Computed values

r2SCAN gives CaLaGa3 (Cmcm) a bulk modulus B of 56 GPa.

r2SCAN+U predicts that Li2CrF6 (P21/c) has a bulk modulus B of 57 GPa.

r2SCAN gives CaY(BO3)2 (R-3) a bulk modulus B of 102 GPa.

r2SCAN predicts that VW2Mo3 (Cmmm) has a bulk modulus B of 276 GPa.

r2SCAN gives HfV2Al4 (I4/mmm) a bulk modulus B of 126 GPa.

r2SCAN+rVV10 predicts that MoNCl3 (P-1) has a bulk modulus B of 14 GPa.

r2SCAN gives YNiGaAl3 (Cmcm) a bulk modulus B of 97 GPa.

r2SCAN predicts that Fe3Co2Pt4 (C2/m) has a bulk modulus B of 216 GPa.

r2SCAN gives LaZnF5 (C2/c) a bulk modulus B of 82 GPa.

r2SCAN gives YCuAu4Zn2 (R-3m) a bulk modulus B of 112 GPa.

r2SCAN predicts that Ta2Ga (I4/mcm) has a bulk modulus B of 204 GPa.

r2SCAN gives SrCa2LaRu (P4/mmm) a bulk modulus B of 30 GPa.

r2SCAN predicts that Pd3Au2Al (Cmmm) has a bulk modulus B of 167 GPa.

r2SCAN predicts that post-perovskite CaPtO3 has a bulk modulus B of 170 GPa.

r2SCAN predicts that Ca2ZnZrS5 (Cmc21) has a bulk modulus B of 44 GPa.

r2SCAN gives monoclinic strontium monoaluminate a bulk modulus B of 86 GPa.